First-principles data

We ran HSE03 on rhombohedral CoRh2SeS3 (space group R-3m) (remark: doubtful: it includes the strain energy of another functional's geometry) and found that its ΔH_mix relative to CoRh2S4 (Fd-3m) and CoRh2Se4 (Fd-3m) is 5.991 meV/atom.